{"compound": "Si(110) slab with the remaining surface sites capped by H atoms", "system": "reaction SnH3* + H* → SnH2* + H2(g) (elimination from an adsorbed fragment; the group's H leaves with the other site's H) at two bonded surface atoms (Si-SnH3 and Si-H), A_cell = 1.25 nm²", "method": "RPBE//r2SCAN+rVV10", "remark": "not checked against measurements; the path ends above the lowest product, and the step's own rise may be far lower; the path's product lies well above the lowest", "overall activation energy (maximum energy increase from any state to any later state, including desorption) [eV]": 1.78}
{"compound": "bare AlN (10-10) substrate", "system": "C atom (in C9H24HfN3; bonded to 2 H, N and C; one of 3 alike) of reacted Hf(NEtMe)4 (split into C9H24HfN3 (on Al and N) and C3H8N (on Al)), at a coverage of 0.59/nm²", "method": "r2SCAN on r2SCAN+rVV10 geometries", "remark": "other products may be lower", "ground-state partial charge on C from Bader analysis [e]": 0.32, "Bader atomic charge q(C) in the core-hole final state, hole charge counted [e]": -0.78, "core-hole-induced increase in the adsorbate's Bader electron count (overestimates CT)": 0.17, "spread of initial-state C 1s binding-energy shifts over like sites (maximum minus minimum) [eV]": 0.09}
{"compound": "4H-SiC", "space_group": "P63mc", "system": "Os on Si's site, 4H polytype, charge 0, on the Si site with 4 C at 1.89 to 1.90 Å, atom: C with 3 Si at 1.88 Å and 1 Os at 1.99 Å, 2.0 Å from the defect", "method": "HSE06 ΔSCF on r2SCAN geometries", "remark": "such values missed their lab check", "C 1s core-level shift relative to the same site in the perfect crystal [eV]": 0.11, "ΔE_B(C 1s) relative to the perfect-crystal C site average [eV]": 0.13}
{"compound": "the reaction SiHCl2* → SiCl2* + H* on Ni/Si-terminated NiSi(010) (axes b < a < c)", "method": "RPBE//rev-vdW-DF2", "remark": "not checked against measurements", "reaction energy at infinite separation of the adsorbed species [eV]": -0.80}
{"compound": "InGaZnO₄ in the amorphous phase", "system": "O atom (bonded to 1 In, 1 Ga and 1 Zn; 3.40 Å from the defect) at an O vacancy with one H 3.5 Å away (charge -1; as H on metal; the missing O was bonded to 3 In and 1 Zn; the metals nearest to the vacant site are Zn at 1.5 Å, Zn at 1.7 Å, Zn at 1.8 Å, Zn at 2.4 Å and Zn at 3.2 Å)", "method": "HSE06 on r2SCAN geometries", "remark": "such values missed their lab check; a learned potential made the glass; metals trap two of the electrons, and in HSE06 such forms are almost never as stable as charge +1; includes a lasting rearrangement of the glass", "¹⁷O NMR quadrupolar coupling parameter C_Q [MHz]": 4.77}
{"compound": "Tb-doped monoclinic HfO₂ (P21/c) with Tb on 6.25% of cation sites and charge-compensating vacancies on 1.56% of O sites", "system": "stress-free, Hf₃₀Tb₂O₆₃ SQS supercell, one configuration", "method": "DFT (LDA)", "remark": "not checked against measurements", "shortest edge length of the pseudo-cubic unit cell [Å]": 5.088, "intermediate edge length of the pseudocubic cell [Å]": 5.150, "length of the longest pseudocubic cell edge [Å]": 5.246}
{"compound": "wurtzite GaN", "space_group": "P6₃mc, no. 186", "system": "pair made of lithium incorporated on the gallium sublattice and a beryllium interstitial, total magnetization (μB): 1 for q = +1, 0 for q = 0", "method": "DFT-r2SCAN", "remark": "it has rearranged away from the named sites; the same atoms are lower as another defect; one charge would lose its carrier to a band; depends on the cell's size", "mass-weighted structural difference ΔQ = (Σ m_i ΔR_i²)^½ between charge states +1 and 0 [amu^½ Å]": 0.90, "largest single-atom relaxation between charge states +1 and 0 [Å]": 0.09}
{"compound": "oxygen vacancy near the a-Al₂O₃/β-Ga₂O₃(-201) interface", "system": "layer: amorphous Al₂O₃, distance from interface 1: 3.1 Å, bonded atoms: 3 Al", "method": "DFT-HSE06", "remark": "one site in one model; this method missed its lab check", "one third of the trace of the 27Al hyperfine tensor A, atom with the most spin, charge state +1 [MHz]": 369.7}
{"compound": "bilayer of MoSiGeN4 (N-Ge-N-Mo-N-Si-N from the bottom) on MoSi2N4 sliding from AbBcBbA BcCaCcB to AbBcBbA CaAbAaC stacking", "system": "stacking order: bottom → top, anions: uppercase, in-plane lattices: strained to match", "method": "rev-vdW-DF2", "remark": "not checked against measurements; this method probably binds layers somewhat too strongly", "interlayer binding energy (in AbBcBbA BcCaCcB stacking) [meV/Å²]": 22.10, "sliding barrier (out of AbBcBbA BcCaCcB stacking) [meV per unit cell]": 14.10, "sliding barrier per area (out of AbBcBbA BcCaCcB stacking) [meV/Å²]": 1.899, "sliding barrier (out of AbBcBbA CaAbAaC stacking) [meV per unit cell]": 9.44}
{"compound": "gaseous NF", "system": "name: nitrogen monofluoride", "method": "binary-encounter-Bethe (BEB) theory on G0W0 levels//ωB97X-D3(BJ)", "remark": "not checked against measurements", "Maxwellian electron-impact ionization rate coefficient at T_e = 2 eV [m³/s]": 1.4e-17, "Maxwellian electron-impact ionization rate coefficient at T_e = 3 eV [m³/s]": 1.7e-16, "Maxwellian electron-impact ionization rate coefficient at T_e = 5 eV [m³/s]": 1.7e-15, "Maxwellian electron-impact ionization rate coefficient at T_e = 10 eV [m³/s]": 1.2e-14}
{"compound": "(111) SrF₂", "system": "reaction Sr(C2H5)* + F* + C2H6(g) → Sr(C2H5)2* + HF(g) at a top Sr atom (originally bonded to 7 F), 1.29 nm² slab cell", "method": "RPBE//r2SCAN+rVV10", "remark": "not checked against measurements", "energy change on ligand uptake [eV]": 3.59}
{"compound": "SiH₂I on the Si-terminated (112) surface of tetragonal MoSi₂ bearing 2.4 (CH₃)₃CN species per nm²", "system": "slab cell with a surface area of 1.65 nm²", "method": "rev-vdW-DF2", "remark": "this method missed its lab check on clean surfaces", "energy of formation from SiH₄(g), HI(g) and H₂(g) [eV]": -1.37}
{"compound": "monoclinic ZrO2", "space_group": "P21/c", "system": "interstitial O, net spin 0 μB at charge +2 and 1 μB at charge +1", "method": "DFT-HSE06", "remark": "a lower electronic state was found; one charge is never the lowest (negative U); the carrier changes its orbital on the way; the host also self-traps holes; such barriers missed their lab check, and real ones can be far lower", "classical hole capture barrier at charge +1 from the configuration coordinate diagram [eV]": 0.17}
{"compound": "alpha-AlF3", "space_group": "R-3c", "system": "Br on F's site, in the growth that favours it most, with chemical potentials relative to the elements of -1.67 eV for Br and -5.17 eV for F", "method": "r2SCAN with HSE06 band edges", "remark": "an unsure finite-size correction; not checked against measurements", "formation energy (charge +4, Fermi level at VBM) [eV]": -2.58, "formation energy (charge +3, Fermi level at VBM) [eV]": -3.14, "formation energy (charge +2, Fermi level at VBM) [eV]": -2.82}
{"compound": "ZrSiO₄ glass", "system": "reaction Si-O + NH3 → Si-NH2 + H-O of one molecule with one Si-O bond, on average for 3 bonds taken as representative", "method": "r2SCAN on r2SCAN+rVV10 geometries", "remark": "the same calculation in r2SCAN+rVV10 missed its lab check on reaction energies; a learned potential made the glass; the search is unsure in glasses with a metal", "energy of reaction from the separated gas molecule and glass, negative when energetically favored [eV]": 1.30}
{"compound": "Ga₂O₃ in the amorphous phase", "system": "O atom (neighbours Ga at 1.75 Å (which has 3 O), Ga at 1.81 Å (4 O); 2.66 Å from the defect) at an O vacancy (charge +2; the missing O was bonded to 3 Ga; nearest metals Ga at 2.4 Å, Ga at 2.5 Å, Ga at 2.7 Å, Ga at 3.1 Å and Ga at 3.7 Å), spectral broadening 1 eV, measured ZnO peak used as the energy calibration standard", "method": "r2SCAN with half a core hole", "remark": "such values missed their lab check; a learned potential made the glass; includes a lasting rearrangement of the glass", "photon energy at which the O K-edge absorption cross section first reaches 0.25 Mb [eV]": 530.69, "spectral centroid E_c of the oxygen K-edge absorption in the range 528 to 548 eV [eV]": 538.78, "photon energy of the 1st of 5 absorption maxima at the oxygen K edge [eV]": 531.5, "energy of the 2nd of 5 maxima in the oxygen K-edge X-ray absorption spectrum [eV]": 533.2, "energy of the 3rd of 5 peaks in the O K-edge XAS spectrum [eV]": 538.2, "oxygen K-edge absorption peak energy (4th of 5 peaks) [eV]": 540.9}
{"compound": "clean (111) facet of bixbyite-structured In₂O₃", "system": "surface O atom (bonded to In, and to C of the adsorbate; 1.0 Å above the adsorbate-free surface's top heavy atom) beside intact adsorbed HCOOH, at a coverage of 0.56/nm²", "method": "r2SCAN ΔSCF on r2SCAN+rVV10 geometries", "remark": "at best metastable, as a reacted form is lower; a bond of the surface opens", "O 1s core-level binding energy (CLBE, from the surface's pre-adsorption vacuum level, aligned to one measured peak) [eV]": 535.46, "binding energy offset of the oxygen 1s photoemission peak from the substrate's own peak [eV]": 0.52, "ΔBE_initial(O 1s) vs. substrate peak [eV]": -0.71, "relaxation contribution to the O 1s chemical shift with respect to the substrate peak [eV]": 1.23}
{"compound": "hydroxylated MgO(111), with 13.1 bridging OH per nm²", "system": "band of the antisymmetric Mg-O stretch of O bonded to Hf and three Mg (one mode per cell) at the reacting site after the step O-H* + Hf(NMe2)4 → O-Hf(NMe2)3* + HNMe2, 0.9 nm² cell", "method": "r2SCAN+rVV10", "remark": "not checked against measurements; the product may have lower forms; less sure, as it couples to atoms that were held", "IR intensity per cell with the field normal to the surface [km/mol]": 16}
{"compound": "β-Si₃N₄", "system": "pair made of boron incorporated on the silicon sublattice and hafnium incorporated on the silicon sublattice, charge -1, atom: B with 4 N at 1.52 to 1.77 Å, part of the defect", "method": "r2SCAN ΔSCF", "remark": "such values missed their lab check, which had only other elements", "B 1s core-level shift with respect to B_Si in the -1 charge state [eV]": -0.02, "B 1s initial-state CLS vs. B_Si (q = -1) [eV]": 0.00, "final-state contribution to the B 1s core-level shift relative to B on the Si site in charge state -1 [eV]": -0.02}
{"compound": "added helium atom in amorphous WN", "system": "neglecting quantum-mechanical tunneling, mean for the set of cells", "method": "r2SCAN + harmonic transition-state theory", "remark": "not checked against measurements; for H in metallic glasses such barriers are mostly above the measured ones; a learned potential made the glass; may be off by several orders of magnitude", "log10 of the diffusion coefficient in m²/s at 25 °C": -56.9, "log10 of the diffusion coefficient in m²/s at 100 °C": -46.8, "log10 of the diffusion coefficient in m²/s at 400 °C": -28.8}
{"compound": "HfZrO4", "space_group": "Pc", "system": "La on Hf's site, net spin 1 μB at charge 0 and 0 μB at charge -1", "method": "DFT-HSE06", "remark": "the same atoms are lower as another defect", "mass-weighted structural difference ΔQ = (Σ m_i ΔR_i²)^½ between charge states 0 and -1 [amu^½ Å]": 3.19, "largest single-atom relaxation between charge states 0 and -1 [Å]": 0.23}
{"compound": "CoCp(CO)2 adsorbed on bare rutile TiO2(110)", "system": "associative (non-dissociative) adsorption at 0.87 nm⁻²", "method": "ωB97M-V//r2SCAN+rVV10", "remark": "not checked against measurements; depends on the slab's thickness", "adsorption energy (negative if bound) [eV]": -1.10}
{"compound": "a free-standing (111) film of 6 cation layers cut from polar orthorhombic (Pca21) Hf0.5Zr0.5O2", "system": "polar axis c, Hf and Zr in alternate planes, with 1 × (OH⁻ added on the positive face and H⁺ added on the negative face), doped with 2 La for Hf and 1 O vacancy per 45 Å² cell, dopants in the outermost cation layer at the polarization's negative face", "method": "PBEsol on r2SCAN+rVV10 geometries", "remark": "the same calculation in r2SCAN+rVV10 missed its lab check; the doped film is only metastable with the dopants in the middle", "segregation energy relative to the film center (negative if favorable) [eV per La]": -0.959}
{"compound": "Zr_i in a-SiCN:H ([H] = 39 at.%)", "system": "defect charge +3, E_F at mid-gap, mean over cells (lowest-energy site in each)", "method": "DD-PBE0 on r2SCAN geometries", "remark": "not checked against measurements; the glass is a bond-switching model; the glass settled further in some cells", "solution energy referenced to the isolated Zr atom [eV]": -1.60}